DFT-r2SCAN predicts that CuMnPO4 [Cmcm] has a net spin moment of 0.00 Bohr magnetons per atom.
HSE06@PBE gives HfSnO4 [P21/c] (+1% uniaxial strain along [001]) a theoretical minimum vertical band gap of 4.334 eV.
PET-MAD-S 1.6 (machine-learned potential) gives InB2P3 [No. 146] a C44 of 53.66 GPa, a Poisson's ratio (Voigt–Reuss–Hill average) of 0.243, an empirically predicted hardness HV of 8.610 GPa, a polycrystalline longitudinal elastic wave velocity vl of 6.513 km/s, a polycrystalline transverse sound velocity of 3.793 km/s and a Debye temperature derived from elastic moduli of 497.0 K.
DFT-PBEsol predicts that ordered InP0.75As0.25 [No. 160] has a lattice constant a of 4.194 angstrom, a lattice constant c of 41.10 angstrom, a D_calc of 4.990 g/cm^3 and a nearest-neighbor distance averaged over all atoms of 2.555 angstrom.
MACE-MPA-0 (machine-learned potential) gives Hf2PtZn [No. 99] (remark: without LO-TO splitting) a highest Γ-point phonon frequency of 153 cm⁻¹.
BLYP predicts that K2CaSiO4 [No. 121] (remark: doubtful: it includes the strain energy of another functional's geometry) has a ΔHf of -2.41 eV atom⁻¹.
PET-OMat-S (machine-learned potential) predicts that Ti2CN [No. 59] (+0.8% axial strain in the [010] direction) has a V/N of 10.0 Å³/atom.
DFT-PBEsol gives ordered Hf0.25Zr0.5Ti0.25O2 [No. 82] a directionally averaged hole effective mass (harmonic mean) of 1.572 m₀.
PBE+D3(BJ) gives Ca5Ge3H [I4/mcm] (+6.75% shear strain between [100] and [001]) (remark: doubtful) a N(E) within ~0.4 eV of EF of 0.416 states/eV per atom.
DFT-PBE gives TlInAsBr [No. 69] a DOS at EF of 0.205 states/eV per atom.
DFT-PBE predicts that Pb3S2Se [No. 164] (remark: doubtful) has an electron effective mass of 0.14 m₀.
CHGNet 0.3.0 (machine-learned potential) predicts that ordered In0.5Al0.5P0.5Sb0.5 [No. 160] (remark: doubtful: it relaxed to a cell whose proportions differ from the given one's by over 8%) has a V/N of 26.4 Å³/atom.